First-principles data

Crystal, Space group, Case, Method, Remark, Result
GaAs, F-43m, "Mn_Ga at the Ga core of the Lomer edge dislocation, Burgers vector 1/2⟨110⟩, line along ⟨110⟩, glide plane (001), core structure: 5/7 ring, one defect per 16.0 Å of line", DFT-r2SCAN, "this method missed its lab check in Si; may be much too strong, as the cell's other dislocations add to the shear; the clean dislocation would itself be charged; includes the potential of a charged line, which depends on the cell; the crystal between the cell's cores is strongly sheared", "defect–dislocation interaction energy at defect charge q = -1, with attraction counted as positive 0.26 eV"
adsorbed Ni(PF3)4 on Si-terminated NiSi2(111), -, -, detailed balance with unit sticking on rev-vdW-DF2, this method missed its lab check on binding energies, base-10 logarithm of the desorption rate constant in s⁻¹ at 200 °C 12.5; base-10 logarithm of the desorption rate constant in s⁻¹ at 300 °C 13.2; base-10 logarithm of the desorption rate constant in s⁻¹ at 400 °C 13.6
zinc blende GeSi, F-43m, "tungsten substitutional on germanium (WGe), ordered model, charge -2, no free-carrier scattering, 1e20 defects/cm³", PBEsol (partly with r2SCAN force constants) + T-matrix and Boltzmann transport, "the same calculation in r2SCAN missed its lab check on dopants that give free carriers; from a small supercell, whose images affect the defect strongly; the real, disordered material conducts heat much less well", average defect scattering rate of 0.5 THz phonons from mass contrast alone 0.030 ns⁻¹; average defect scattering rate of 1 THz phonons from mass contrast alone 0.67 ns⁻¹; average defect scattering rate of 1.5 THz phonons from mass contrast alone 7.6 ns⁻¹; average defect scattering rate of 2 THz phonons from mass contrast alone 110 ns⁻¹; average defect scattering rate of 3 THz phonons from mass contrast alone 32 ns⁻¹; average defect scattering rate of 4 THz phonons from mass contrast alone 31 ns⁻¹
NiAl, Pm-3m, "in uniaxial strain normal to (110), lateral lattice held", DFT-r2SCAN, -, "bond distance r_Ni–Al (bond with the largest elongation, ε_tensile = 0%) 2.477 Å; bond distance r_Ni–Al (bond with the largest elongation, ε_tensile = 1.2%) 2.497 Å; bond distance r_Ni–Al (bond with the largest elongation, ε_tensile = 3%) 2.527 Å; bond distance r_Ni–Al (bond with the largest elongation, ε_tensile = 6%) 2.577 Å; bond distance r_Ni–Al (bond with the largest elongation, ε_tensile = 9%) 2.628 Å"
elementary step *Hf(NH)Br4 → *Hf(HBr)NBr3 on the Hf/N-terminated (100) surface of HfN, -, -, optB88-vdW//rev-vdW-DF2, the same calculation in rev-vdW-DF2 missed its lab check; no saddle was found on the path, peak energy of the proposed reaction pathway with respect to the adsorbed reactant 2.28 eV
interstitial O near the interface of amorphous SiO2 on amorphous InGaZnO4 (model 2), -, "1.9 Å into the amorphous SiO2 from interface 2, bonded to 1 O at charge +1, bonded to 1 In + 1 Si at charge -2", TASK, one site in one model; the same calculation in HSE06 missed its lab check, +1/0 CTL referenced to the VBM of amorphous InGaZnO4 0.64 eV
"bare tetragonal SrTiO3(001), TiO2-ended", -, "ordered monolayer of the amine C4H11N (R-NH2 → RNH2*, R = butyl), 3.3 molecules per nm², 1 per cell", optB88-vdW on rev-vdW-DF2 geometries, this kind of calculation missed its lab check; such changes were mostly too negative, "change in work function after coating, taken as the vacuum-level step with band bending neglected -2.12 eV"
second intermediate in the aqueous cleavage of the Si-O bond of SiF3-OGa(OH)2(H2O) (a cluster model of a silicate of Ga) by OH⁻, -, "3 further explicit waters, etchant at 1 mol/L, associative path; at this point: adduct", B3LYP-D4/C-PCM, -, Si–O_LG distance (LG: leaving group) 1.623 Å
rock-salt TaC, Fm-3m, "In migration by the vacancy mechanism, path: the lowest for long-range travel, on Ta's site, paired with a vacancy of Ta", DFT-PBEsol, not checked against measurements, migration barrier Em 5.40 eV
reaction Rh(cod)(Cp)* → Rh(cyclo[CH2CH2CHCHCH2CHCHCH])(Cp)* + H* on Rh(111) precovered with 7.6 O per nm², -, "1.57 nm² cell, cod: 1,5-cyclooctadiene", harmonic transition-state theory on optB88-vdW//rev-vdW-DF2, "the same calculation in rev-vdW-DF2 missed its lab check on clean surfaces' barriers; the layer rearranges into a higher form than its reference, and a lower one may exist; the layer has a lower arrangement that the search missed; the search may have missed a lower arrangement of the layer; may be too fast, as any rise to the separated fragments isn't counted", log10 of the forward rate constant in s⁻¹ at 200 °C 5.4; log10 of the forward rate constant in s⁻¹ at 300 °C 6.9; log10 of the forward rate constant in s⁻¹ at 400 °C 7.9
reaction HfCpCl* → Hf(Cp)* + Cl* on Si-terminated HfSi(210) (axes b < c < a), -, -, harmonic transition-state theory on optB88-vdW//rev-vdW-DF2, the same calculation in rev-vdW-DF2 missed its lab check on barriers, log10 of the forward rate constant in s⁻¹ at 200 °C 0.2; log10 of the forward rate constant in s⁻¹ at 300 °C 2.5; log10 of the forward rate constant in s⁻¹ at 400 °C 4.2
bare TiN(100) surface with no adsorbates, -, "band of the antisymmetric Si-C stretch of CH3 bonded to Si (mixed with the rock of CH3 bonded to Si; the lower in wavenumber of 2 such; 2 modes per cell) at the reacting site after the step SiMe3Cl → SiMe3* + Cl*, 1.2 nm² cell", rev-vdW-DF2, such values missed their lab check in r2SCAN+rVV10; the product may have lower forms, intensity-weighted band center in the harmonic approximation 651 1/cm